Simulation summary

- antimony arsenide (SbAs) [Pnma, orthorhombic], temperature: 300, bands: hse06, carriers: electrons, doping: 19: perturbation theory (r2SCAN) ε<sub>∞</sub> used in AMSET 16.9
- Ba3AlN3 [P21/c], temperature: 900, bands: hse06, carriers: electrons, doping: 19: perturbation theory (r2SCAN) ε<sub>∞</sub> used in AMSET 7.1
- AgCuB2Se4 [I-4], temperature: 900, bands: hse06, carriers: holes, doping: 19: perturbation theory (r2SCAN) ε<sub>∞</sub> used in AMSET 8.5
- Y<sub>5</sub>ScN<sub>6</sub> [C2/m, monoclinic]: perturbation theory (r2SCAN) ε<sub>∞</sub> used in AMSET 9.7
- RbTlIn<sub>2</sub>Se<sub>4</sub> [I422, tetragonal], temperature: 600, bands: hse06, carriers: electrons, doping: 19: perturbation theory (r2SCAN) ε<sub>∞</sub> used in AMSET 6.7
- MgSb<sub>2</sub> [I4<sub>1</sub>22, tetragonal], temperature: 300, bands: hse06, carriers: electrons, doping: 19: perturbation theory (r2SCAN) ε<sub>∞</sub> used in AMSET 13.8
- BaHgGeSe4 [Ama2]: perturbation theory (r2SCAN) ε<sub>∞</sub> used in AMSET 6.3
- rock salt lead telluride, temperature: 600, bands: hse06, carriers: holes, doping: 19: perturbation theory (r2SCAN) ε<sub>∞</sub> used in AMSET 23.5
- CuPt-ordered GaAs<sub>0.5</sub>P<sub>0.5</sub>: perturbation theory (r2SCAN) ε<sub>∞</sub> used in AMSET 10.3
- CuBeGaSe<sub>3</sub> [Cm, monoclinic]: perturbation theory (r2SCAN) ε<sub>∞</sub> used in AMSET 7.7
- chalcopyrite In<sub>0.5</sub>Ga<sub>0.5</sub>As, temperature: 300, bands: hse06, carriers: holes, doping: 19: perturbation theory (r2SCAN) ε<sub>∞</sub> used in AMSET 12.2
- Te<sub>2</sub>S [C2, monoclinic], temperature: 600, bands: hse06, carriers: holes, doping: 19: perturbation theory (r2SCAN) ε<sub>∞</sub> used in AMSET 11.9
- YInN<sub>2</sub> [R-3m, rhombohedral], temperature: 600, bands: hse06, carriers: holes, doping: 19: perturbation theory (r2SCAN) ε<sub>∞</sub> used in AMSET 7.9
- Ge2SeS [Pmc21], temperature: 600, bands: hse06, carriers: holes, doping: 19: perturbation theory (r2SCAN) ε<sub>∞</sub> used in AMSET 11.8
- TiFeRhAl [F-43m, cubic], temperature: 300, bands: hse06, carriers: electrons, doping: 19: perturbation theory (r2SCAN) ε<sub>∞</sub> used in AMSET 35.8
- AgZn2GaTe4 [I-42m], temperature: 600, bands: hse06, carriers: holes, doping: 19: perturbation theory (r2SCAN) ε<sub>∞</sub> used in AMSET 8.8